compound  space group  system  functional  remark  result
Hf2N2O  C2/c, No. 15  (001)-plane biaxial strain: -1%  GGA-PBEsol  -  hole mass (harmonic mean over directions) 0.670 m_e; energy relative to the unstrained cell 3.847 meV/atom; mean in-plane stress, positive in tension -4.927 GPa
Ag3Cl2Br  Immm  -  SCAN  doubtful  hole mass (harmonic mean over directions) 0.704 m_e